DFT results

AlN(10-10), with one NH2 on each top Al and one H on each top N, band of the rock of CH3 bonded to Si (mixed with the antisymmetric Si-C stretch of CH3 bonded to Si; the 3rd highest in wavenumber of 3 such; one mode per cell) at the reacting site after the step N-H* + SiMe3(NMe2) → N-SiMe3* + HNMe2, 0.9 nm² cell by rev-vdW-DF2 (remark: the product may have lower forms) => harmonic frequency 652 cm-1
reaction Ru(acac)3(g) + 15/2 O2(g) → Ru(s) + 6 CO2(g) + 9 CO(g) + 21/2 H2(g), acac: acetylacetonate by ωB97M-V with measured sublimation enthalpies (remark: this method missed its lab check) => ΔH(298 K) of reaction -22.67 eV
corundum (aluminum(III) oxide), C-on-O substitution, total spin moment of 1 μB in the +3 charge state and 0 μB in the +2 charge state by HISS (remark: it has rearranged away from the named sites; this method missed its lab check) => charge-state transition level (3+/2+) referenced to the VBM 3.00 eV, charge-state transition level (3+/2+) under the CBM 6.45 eV
TiN (titanium(III) nitride) (space group Fm-3m), open step along [11-2] on the Ti-terminated (111) surface, (375) vicinal surface, unreconstructed, single-layer step, terrace 7.4 Å, lowest-energy edge termination in PBEsol at midway chemical potentials, lowest-coordinated atom Ti with 3 neighbours, nonstoichiometric with +1 N per period w.r.t. bulk and terraces by DFT-PBEsol (remark: such dipoles came out smaller than the few measured ones) => electric dipole moment of one repeat length of step (positive for work function change ΔΦ < 0) 0.870 D